abstraction TiBr4(g) + GeH3(g) → TiBr3(g) + GeH3Br(g) | ωB97X-D3(BJ) | bond length r(Ti–Br) (reactant 1, reacting bond) 2.30 angstrom | MBO(Ti–Br) for the reacting bond in the first reactant 1.24 | q(Ti) (Hirshfeld, reactant 1) 0.30 e
intermediate in the gas-phase exchange of ligands between Ti(CH3)Br3 and Al(CH3)3 to give Ti(CH3)2Br2 and Al(CH3)2Br, spin singlet, original and newly formed bonds coexisting | ωB97X-D3(BJ) | Ti-Br internuclear distance for the bond broken in going from reactants to products 2.70 angstrom | Mayer bond order for the titanium–bromine bond that undergoes cleavage in the reaction 0.55 | Al-C internuclear distance for the bond broken in going from reactants to products 2.02 angstrom | Mayer bond order for the aluminum–carbon bond that undergoes cleavage in the reaction 0.74 | Ti-C bond distance (bond that forms during the reaction) 2.44 angstrom | Mayer bond index of the Ti-C bond that the reaction creates 0.49